When Si$_{16}$Sb$_8$As$_{30}$Te$_9$ [P-3, trigonal] is calculated with r2SCAN+rVV10, the magnetic moment per atom is 0.00 μB per atom.